First-principles data

Ta₄ReN₃ [P6̄m2] / DFT (r2SCAN) / formation enthalpy -0.91 eV per atom
W₄Re₄Si₁₆H [Pmm2], no spin / DFT (r2SCAN) / formation enthalpy -0.15 eV per atom
GaAlSiS₄ [I222] / DFT (r2SCAN) / formation enthalpy -0.81 eV per atom
ZnSe [P3̄m1] / r2SCAN+rVV10 / formation enthalpy -0.71 eV per atom; vs experiment: ZnSe (cubic, F-43m): formation enthalpy -168 kJ/mol
Ac3BC2N [Cmcm] / DFT (r2SCAN) / formation enthalpy -0.52 eV per atom
TaIrPd₄Pb₂ [I4/mmm] / DFT (r2SCAN) / formation enthalpy -0.31 eV per atom
ZrCuGa [F4̄3m] / r2SCANh / formation enthalpy -0.46 eV per atom
Al₅Mo₇N₁₄ [Cm] / DFT (r2SCAN) / formation enthalpy -0.94 eV per atom
CaTbScO₄ [Pnma] / DFT (r2SCAN) / formation enthalpy -3.67 eV per atom
NaLaTi₂O₆ [R32] / DFT (r2SCAN) / formation enthalpy -3.31 eV per atom
CsW2O6F [C2] / r2SCAN+rVV10 / formation enthalpy -2.52 eV per atom
Mo₅InB₅ [Cmcm] / DFT (r2SCAN) / formation enthalpy -0.43 eV per atom
PaVO₅ [Pbcm] / DFT (r2SCAN) / formation enthalpy -3.20 eV per atom
Tb₂NBr₃ [C2/m] / r2SCAN+rVV10 / formation enthalpy -2.14 eV per atom
LiMgZr₂Pd₂ [P4mm] / DFT (r2SCAN) / formation enthalpy -0.51 eV per atom
BaAu₂Sb₂ [P2₁/m] / r2SCAN+rVV10 / formation enthalpy -0.67 eV per atom
Ti₃Ir₂Au₂C₂ [P3̄m1] / DFT (r2SCAN) / formation enthalpy -0.56 eV per atom
Nb2AsSe2 [P63/mmc] / DFT (r2SCAN) / formation enthalpy -0.91 eV per atom
ZrNbCoNiSi2 [Pmn21] / DFT (r2SCAN) / formation enthalpy -0.79 eV per atom
GdSn₂TaV₈O₂₈ [P2₁/c] / DFT (r2SCAN) / formation enthalpy -2.55 eV per atom
Ti2Sn3TaSe3S3 [P63] / r2SCAN+rVV10 / formation enthalpy -0.93 eV per atom
TlAl₂S₃ [P3̄m1] / DFT (r2SCAN) / formation enthalpy -0.97 eV per atom
Sm₂Th₂UO₁₀ [R3̄m] / DFT (r2SCAN) / formation enthalpy -3.88 eV per atom
SnIrBr₅ [P2₁/c], no spin / DFT (r2SCAN) / formation enthalpy -0.60 eV per atom
Mg2Sc2Sn2O9 [P-3c1] / hybrid DFT (HSE06) / formation enthalpy -2.63 eV per atom
Ca3Ag8PbV16O48 [P422] / r2SCANh / formation enthalpy -2.27 eV per atom
Co3Ni4Ga5 [Pmm2] / DFT (r2SCAN) / formation enthalpy -0.26 eV per atom
NiAs-type PtBi / DFT (r2SCAN) / formation enthalpy -0.28 eV per atom
Hf₃Sn₂B₃ [P6̄m2] / DFT (PBEsol) / formation enthalpy -0.77 eV per atom
Mg₃WN₄ [Pmn2₁] / r2SCAN+rVV10 / formation enthalpy -1.10 eV per atom
AgCdBeBS₄ [I4̄] / r2SCAN+rVV10 / formation enthalpy -0.67 eV per atom
Mg₉Be [Pmmn] / DFT (r2SCAN) / formation enthalpy 0.12 eV per atom